First-principles data

Sn₃CO₈ (space group C2) by GGA-PBEsol → mean distance from the Sn site to its 4 nearest neighbours 2.053 Å
SnSiN₂O (space group Cc) by GGA-PBE → mean distance from the Sn site to its 4 nearest neighbours 2.029 Å
SnSi₃ (space group C2) by GGA-PBE → mean distance from the Sn site to its 4 nearest neighbours 2.659 Å
Sn₄Si₃C (space group Pm) by GGA-PBE → mean distance from the Sn site to its 4 nearest neighbours 2.908 Å